Y2FeAl4Ge2 (I4/mmm) | SevenNet-0 (machine-learned potential) | formation energy: -0.64 eV per atom
Ru3OsTe4Se4 (C2/m), uniaxially strained by +1.5% along [100] | r2SCAN | strain energy per atom: 1.986 meV/atom | uniaxial stress (+ tensile, − compressive): 2.071 GPa